First-principles data

Crystal; Case; Functional; Remark; Thermochemical threshold at 0 K [eV]
gas-phase ion-pair formation e⁻ + MgCp(SMe) → Mg(SMe)⁺ + Cp⁻ + e⁻; -; ωB97M-V//ωB97X-D3(BJ); not checked against measurements; 8.80
electron-induced heterolytic cleavage Zr(SiH₃)Cl₃ → Zr(SiH₃)Cl₂⁺ + Cl⁻ with isomerization of the cation in the gas phase; -; CCSD(T)//ωB97X-D3(BJ); not checked against measurements; 8.68
the gas-phase ion-pair formation e⁻ + MoCl4(OiPr) → MoCl4⁻ + OiPr⁺ (rearranged) + e⁻; -; r2SCAN-D4//ωB97X-D3(BJ); not checked against measurements; 5.65
gas-phase dissociative ionization e⁻ + SiCpF → SiF + Cp⁺ + 2 e⁻; -; ωB97M-V//ωB97X-D3(BJ); not checked against measurements; 11.67
the gas-phase dissociative electron attachment e⁻ + P(OMe)2 → P(OMe)⁻ + OCH3; -; r2SCAN-D4//ωB97X-D3(BJ); not checked against measurements; 2.76
gas-phase ion-pair formation e⁻ + iPr → CH3CH⁺ (rearranged) + CH3⁻ + e⁻; parent molecule: isopropyl radical; B2GP-PLYP-D3(BJ)//ωB97X-D3(BJ); not checked against measurements; 11.44
electron-induced heterolytic cleavage CH₂(SiH₃)₂ → SiH₃CHSiH₃⁺ + H⁻ with isomerization of the cation in the gas phase; parent molecule: 1,3-disilapropane; r2SCAN-D4//ωB97X-D3(BJ); not checked against measurements; 9.73
the gas-phase dissociative electron attachment e⁻ + Zr(CH2Ph)Cl3 → Zr(CH2Ph)Cl2⁻ (rearranged) + Cl; -; ωB97M-V//ωB97X-D3(BJ); not checked against measurements; 2.95
gas-phase electron-impact dissociative ionization GaO₂ + e⁻ → O⁺ + GaO + 2e⁻; -; B2GP-PLYP-D3(BJ)//ωB97X-D3(BJ); not checked against measurements; 16.83
gas-phase electron–TeCl(NH₂) collision process yielding the Te(NH₂)⁺ fragment ion, a neutral Cl atom and 2 free electrons; -; ωB97M-V//ωB97X-D3(BJ); "not checked against measurements; a ground state's spin is unsure"; 10.91
gas-phase ion-pair formation e⁻ + TaMe5 → TaMe4⁺ + CH3⁻ + e⁻; -; B2GP-PLYP-D3(BJ)//ωB97X-D3(BJ); not checked against measurements; 8.05
gas-phase dissociative ionization e⁻ + c-C3F6 → C3F5⁺ (SMILES F[C]1C(F)(F)C1(F)F) (rearranged) + F + 2 e⁻; parent molecule: hexafluorocyclopropane; B2GP-PLYP-D3(BJ)//ωB97X-D3(BJ); this method's mean absolute error is over its lab check's limit; 11.39
the gas-phase dissociative electron attachment e⁻ + MoCl(CO)2 → Mo(CO)2⁻ + Cl; -; B2GP-PLYP-D3(BJ)//ωB97X-D3(BJ); "not checked against measurements; a ground state's spin is unsure"; 2.82
gas-phase dissociative ionization e⁻ + Ge(CH2tBu)Cl3 → Ge(CH2tBu)Cl2⁺ + Cl + 2 e⁻; -; ωB97M-V//ωB97X-D3(BJ); not checked against measurements; 11.23
formation of the ZrCl⁺/OH⁻ ion pair in electron collisions with free ZrCl(OH) molecules; -; B2GP-PLYP-D3(BJ)//ωB97X-D3(BJ); "not checked against measurements; a ground state's spin is unsure"; 10.51
gas-phase dissociative ionization e⁻ + Ru(EtCp)Et(CO)2 → RuEt(CO)2 + EtCp⁺ + 2 e⁻; -; r2SCAN-D4//ωB97X-D3(BJ); "not checked against measurements; a ground state's spin is unsure"; 11.35